Computed values

DFT (PBE) predicts that hexagonal HgAuNa (P-6m2) has a Debye temperature Θ_D from the average sound velocity of 114.1 K. revPBE gives hexagonal Zn2Na (P6/mmm) a Debye temperature Θ_D from the average sound velocity of 285.5 K. DFT (PBEsol) predicts that trigonal Mg3P2 (P-3m1) has a Debye temperature Θ_D from the average sound velocity of 447.0 K. Tersoff (force field) predicts that GeSi13 (Cm) has a Debye temperature Θ_D from the average sound velocity of 549.2 K. PET-OMat-S (machine-learned potential) gives cubic HgTe (F-43m) a Debye temperature Θ_D from the average sound velocity of 154.1 K. Experiment gives it a Debye temperature of 143 K (cubic). DFT (PBEsol) gives tetragonal TaHfSi2 (P4/mmm) a Debye temperature Θ_D from the average sound velocity of 316.0 K. DFT (r2SCAN) gives Sc3AlN4 (Pm) (on the lattice of In3AlN4) a Debye temperature Θ_D from the average sound velocity of 598.5 K. DFT (PBE) predicts that orthorhombic Hf2SrSnO6 (Pmm2) has a Debye temperature Θ_D from the average sound velocity of 376.0 K. DFT (LDA) gives fcc Ni a Debye temperature Θ_D from the average sound velocity of 515.0 K. In the lab, it shows a Debye temperature of 390 K (bulk value). PET-OMat-S (machine-learned potential) predicts that orthorhombic ordered In0.5Ga0.5P0.75Sb0.25 (Amm2) has a Debye temperature Θ_D from the average sound velocity of 283.7 K. AM05 gives tetragonal ScH2F (P4/mmm) a Debye temperature Θ_D from the average sound velocity of 456.3 K. DFT (PBEsol) predicts that orthorhombic InSe (Pnnm) has a Debye temperature Θ_D from the average sound velocity of 195.6 K. Experimentally, InSe (hexagonal) has a Debye temperature of 190 K.